Computed values

| Crystal | Space group | Case | Method | Remark | Result |
|---|---|---|---|---|---|
| hafnon (hafnium silicate) | - | complex of a Hf vacancy and a H interstitial (V<sub>Hf</sub>–H<sub>i</sub>), minimum-energy configuration at every charge state | HSE06 hybrid DFT | not checked against measurements | change in formation energy at a hydrostatic volume change of -1.5% (charge -3, Fermi level at the valence band top) 191 meV; change in formation energy at a hydrostatic volume change of +1.5% (charge -3, Fermi level at the valence band top) -235 meV; change in formation energy at -2% biaxial strain in the (001) plane (charge -3, Fermi level at the valence band top) 88 meV; change in formation energy at +2% biaxial strain in the (001) plane (charge -3, Fermi level at the valence band top) -356 meV; change in formation energy at -1% strain under uniaxial stress along [100] in the most favourable orientation (charge -3, Fermi level at the valence band top) 28 meV; change in formation energy at +1% strain under uniaxial stress along [100] in the most favourable orientation (charge -3, Fermi level at the valence band top) -80 meV |
| Si(100)-(2×1), with one H on each dimer atom | - | Ir atom (in C10H14IrO4; bonded to 4 O, and to Si of the surface) of the adsorbed product of the step Si-H* + Ir(acac)3 → Si-Ir(acac)2* + Hacac, coverage 0.85 per nm² | HSE06 ΔSCF on r2SCAN+rVV10 geometries | its lab check passed, but had no case like this; its calibration, in a metal, may not carry over; the product may have lower forms; less sure for a transition metal in a compound | core-level Ir 4f7/2 binding energy (from the vacuum level of the adsorbate-free surface, calibrated to one measured line) 66.07 eV |
| OsAl | No. 221 | one N atom captured by the Os monovacancy, N adjacent to 2 Al and 3 Os | r2SCAN meta-GGA | rough, from a coarse k-mesh | relaxation volume 4.7 Å³ |
| thermal ALD of Ir on Ir(111) from Ir(EtCp)(CO)2, then O3 | - | doses: 10 Pa for 2 s then 100 Pa for 10 s, with 5 s purges | a mean-field microkinetic model on optB88-vdW//rev-vdW-DF2 (worse than guessing on published processes) | this model missed its lab check; the precursor already loosens a ligand as it lands; the model has no sink for the precursor's carbon, so any that stays limits growth; saturation is unsure, as dense layers rebuild the surface; no growth of Ir, with solid IrO2 favoured; that may be false, as this functional puts deposition too far uphill | net Ir growth per cycle (100 °C) 0.00 atoms/nm² |
| GaAs | F-43m | recoiling As atom, bonded to 4 Ga, 144-atom cell at 0 K, kicked about 3° off [100], 52° from pointing at a bonded neighbour, on a line that passes 1.9 Å from the Ga atom 4.3 Å ahead, one trajectory after a recoil of 13.1 eV | r2SCAN molecular dynamics | - | kinetic energy of the struck atom (at 6.91 fs) 12.23 eV; kinetic energy of the struck atom (at 8.92 fs) 11.71 eV; kinetic energy of the struck atom (at 13.07 fs) 10.43 eV; kinetic energy of the struck atom (at 19.82 fs) 8.36 eV; kinetic energy of the struck atom (at 27.38 fs) 6.70 eV; kinetic energy of the struck atom (at 41.83 fs) 4.95 eV |
| P substituting for Co at the Σ5 (310)[001] symmetric tilt grain boundary in fluorite CoSi2 | - | 1.12 solute atoms per nm² | RPBE | not checked against measurements; a lower structure may exist | segregation energy from the same sort of site in bulk CoSi2 (negative if bound) (most stable site) -0.48 eV |
| hydroxylated α-Al2O3(0001), with 15.3 bridging OH per nm² | - | C atom (in C4H10Al; bonded to 2 H, C and Al; one of 2 alike) of the adsorbed product of the step O-H* + AlEt3 → O-AlEt2* + C2H6, coverage 0.73 per nm² | HSE06 ΔSCF on r2SCAN+rVV10 geometries | its lab check passed, but had no case like this; the product may have lower forms | core-level C 1s binding energy (from the vacuum level of the adsorbate-free surface, calibrated to one measured line) 287.64 eV |
| dissociation of Mo(N(CH<sub>3</sub>)<sub>2</sub>)4* into Mo(CH<sub>3</sub>NCH<sub>2</sub>)(N(CH<sub>3</sub>)<sub>2</sub>)3* and H* on Mo(110) with 11.4 preadsorbed Si atoms per nm² | - | surface cell area 1.75 nm² | harmonic transition-state theory on RPBE//rev-vdW-DF2 | includes a transfer of charge that depends on the cell, and is probably overstated; may be too fast, as any rise to the separated fragments isn't counted | log10 of the forward rate constant in s⁻¹ (200 °C) -0.7; log10 of the forward rate constant in s⁻¹ (300 °C) 1.5; log10 of the forward rate constant in s⁻¹ (400 °C) 3.0 |